Computed values

| compound | system | theory | remark | result |
|---|---|---|---|---|
| gaseous Ti(OMe)4(SMe2) | name: (dimethyl sulfide)tetramethoxotitanium | ωB97M-V without VV10//ωB97X-D3(BJ) | - | dipole moment 1.05 D |
| SiH3SiHSiH3 on silicon-terminated CoSi2(111) with a pre-existing 1,4-diisopropyl-1,4-diazabutadiene (iPr-DAD) coverage of 0.7 per nm² | 1.49 nm² cell, iPr-dad: 1,4-diisopropyl-1,4-diazabutadiene | rev-vdW-DF2 | this method missed its lab check on clean surfaces; a pose with a barely broken bond is lower; an adsorbed state may be short-lived | formation energy relative to SiH4(g) and H2(g) -1.26 eV |